1. missing O atom near the interface of amorphous SiO2 with amorphous InGaZnO4, interface 2, depth 4.3 Å into a-SiO2, 2 silicon neighbors: hybrid DFT (HSE06) (remark: one site in one model; a metastable level; not converged with the cell's size; this method missed its lab check) trap energy ET − EV for the +1/0 transition, with respect to the a-InGaZnO4 valence band 1.20 eV, trap depth below the conduction band of amorphous InGaZnO4, +1/0 transition 1.42 eV, trap energy ET − EV for the +1/0 transition, with respect to the a-SiO2 valence band 2.07 eV, trap depth below the conduction band of amorphous SiO2, +1/0 transition 5.40 eV
2. O vacancy with added NH near the a-Al2O3/a-InGaZnO4 interface, 6.4 Å into the a-InGaZnO4 from interface 1: DFT (r2SCAN) (remark: one site in one model; a metastable level in HSE06; the glass itself may hold the carrier; the passivant doesn't stay bonded at the defect; the same calculation in HSE06 missed its lab check) trap energy ET − EV for the +2/+1 transition, with respect to the a-InGaZnO4 valence band 1.06 eV